Calculated properties

We ran r2SCAN meta-GGA on PtCoO2 delafossite (remark: doubtful: two programs disagree under PBEsol) and found that its bare c-axis plasma frequency ωp,c is 0.127 eV and its out-of-plane (c-axis) ρλ product is 32180 10⁻¹⁶ Ω m².
When VIr3 in Pm-3m (+3% uniaxial strain along [001], other dimensions held) is calculated with SevenNet-l3i5 (machine-learned potential) (remark: without LO-TO splitting), the ω_max(Γ) is 162 1/cm.
When In4SnO8 in C2/m is calculated with PBEsol+D3(BJ), the calculated E_gap is 1.1 eV.
We ran PET-OMat-S (machine-learned potential) on ordered Hf0.5Ti0.5N in R-3m and found that its cell volume per atom is 11 Å³ per atom.
When 1T-TaS2 in P-3m1 is calculated with rev-vdW-DF2, the average DOS within approximately ±0.2 eV of the Fermi level is 0.498 states/eV per atom and the Fermi velocity averaged over the Fermi surface is 5.285 10⁵ m/s.
When AgHg2AlS4 in I-42m is calculated with r2SCAN meta-GGA, the ΔEf is -0.6 eV atom⁻¹.
When Ba2YAsO6 in Fm-3m is calculated with SOGGA, the cell volume per atom is 14 Å³ per atom.
When TiPd3Zn2 in P4/mmm is calculated with r2SCAN meta-GGA, the net spin moment is 0.1 μB per atom.
We ran PET-OMAD-S (machine-learned potential) on InGa3As2Sb2 in Amm2 (at 4 GPa) and found that its lowest zone-centre optic mode frequency (negative when imaginary) is 29.64 1/cm.
When HfTiZn in P4/nmm is calculated with HSE06 hybrid DFT (remark: doubtful: it relaxed to a cell whose proportions differ from the given one's by over 8%), the bulk modulus K is 100 GPa.
We ran M06-SX on In2HfN2 in R-3m and found that its calculated minimum vertical band gap is 0.460 eV.
When CdZn2STe2 in I-4m2 (-3% uniaxial strain along [001]) is calculated with DFT (PBEsol), the elastic strain energy is 2.638 meV atom⁻¹ and the axial stress under uniaxial loading (tensile positive) is -1.019 GPa.
When W2SiP in P4mm is calculated with r2SCAN meta-GGA, the average DOS within approximately ±0.2 eV of the Fermi level is 0.263 states/eV per atom and the Fermi velocity averaged over the Fermi surface is 6.477 10⁵ m/s.
When Ta4AsP3 in Cm is calculated with DFT (PBEsol), the ΔEf is -0.9 eV atom⁻¹.
When CuIn3P2Se2 in P-4m2 is calculated with DFT (PBEsol), the bulk modulus K is 65 GPa.
When CaMgPd2Ge2 in P-3m1 is calculated with HSE06 hybrid DFT, the average DOS within approximately ±0.2 eV of the Fermi level is 0.376 states/eV per atom.
We ran HSE06 hybrid DFT on W2MoC2Si in Cm and found that its average DOS within approximately ±0.2 eV of the Fermi level is 0.175 states/eV per atom.
We ran r2SCAN meta-GGA on LiLaTe2 in R-3m (remark: without LO-TO splitting) and found that its ω_max(Γ) is 196 1/cm.
We ran r2SCAN meta-GGA on NiV2O6 in C2/m (remark: doubtful: it relaxed to a cell whose proportions differ from the given one's by over 8%) and found that its lowest zone-centre optic mode frequency (negative when imaginary) is 85.93 1/cm.
We ran B1WC on In2GaAlSb4 in I-42m and found that its calculated E_gap is 0.7 eV.
When TiAg4Al in Cmmm is calculated with r2SCAN meta-GGA, the density ρ is 8.489 g/cm³, the average nearest-neighbor distance ⟨dNN⟩ is 2.767 Å, the lattice parameter a is 4.698 Å, the b lattice parameter is 8.983 Å, the unit cell dimension c is 4.694 Å and the Ag-site bond length averaged over the 14 nearest neighbours is 2.970 Å.
When TiNbWRu in Pmmm is calculated with DFT (PBEsol), the average DOS within approximately ±0.2 eV of the Fermi level is 0.579 states/eV per atom, the Fermi velocity averaged over the Fermi surface is 4.814 10⁵ m/s, the VRH shear modulus G is 101.1 GPa, the VRH Young's modulus is 265.6 GPa, the polarization-averaged intraband plasma energy is 5.840 eV and the direction-averaged ρλ is 9.593 10⁻¹⁶ Ω m².
We ran HSE06 hybrid DFT on CsNaPdH2 in I4mm and found that its calculated minimum vertical band gap is 1.614 eV.
We ran HSE06 hybrid DFT on PtZnF4 in I-4 (remark: doubtful: it includes the strain energy of another functional's geometry) and found that its ΔEf is -1.7 eV atom⁻¹.